First-principles data

DFT (r2SCAN) predicts that P_In defect close to the pseudomorphic In0.5Ga0.5As-on-InP(001) interface (1.0 Å into the InP from interface 1, at a site bonded to 2 As + 2 P) (remark: one site in one model; shallow levels aren't counted) has an energetically favoured charge state with EF at the top of the In0.5Ga0.5As valence band of 2 e and a most stable defect charge when the Fermi energy is at the bottom of the In0.5Ga0.5As conduction band of 1 e.

DFT (r2SCAN) gives arsenic vacancy (V_As) in the vicinity of the Al2O3/In0.5Ga0.5As(110) interface (0.6 Å into the In0.5Ga0.5As from interface 1, the upper (110) face of In0.5Ga0.5As against Al2O3, at a site bonded to 1 Al + 2 Ga + 1 In) (remark: one site in one model; shallow levels aren't counted; includes a wider rearrangement of the stack) an energetically favoured charge state with EF at the top of the In0.5Ga0.5As valence band of 1 e and a most stable defect charge when the Fermi energy is at the bottom of the In0.5Ga0.5As conduction band of -1 e.